Formula & Space group & Case & Method & Remark & Result \\
\hline
MgPtPd2 & P4/mmm & - & HSE03 & doubtful & average electron speed at the Fermi level 4.377 10⁵ m/s \\
HfPd & P4/nmm & - & AM05 & doubtful & average electron speed at the Fermi level 2.562 10⁵ m/s \\
alpha-Ta2C & P-3m1 & +3.6% shear strain between [11-20] and [1-100] & DFT (PBEsol) & doubtful & average electron speed at the Fermi level 3.994 10⁵ m/s \\
InPt2W & P4/mmm & - & HSE12s+SOC & doubtful & average electron speed at the Fermi level 5.349 10⁵ m/s \\
Sn2CaSb & P4/mmm & (001)-plane biaxial strain: -1.5% & MS-B86bl & doubtful & average electron speed at the Fermi level 7.481 10⁵ m/s; strain energy 3.008 meV/atom \\
AlPt3 & P-6m2 & - & DFT (r2SCAN) & doubtful & average electron speed at the Fermi level 7.140 10⁵ m/s \\
IrCu3 & Pmm2 & - & rMS-RPBEl & doubtful & average electron speed at the Fermi level 3.782 10⁵ m/s \\
ScAgZnAl & F-43m & +3% biaxial strain in the (001) plane & DFT (PBEsol) & - & average electron speed at the Fermi level 7.239 10⁵ m/s; strain energy 7.731 meV/atom; mean in-plane stress (negative in compression) 2.828 GPa \\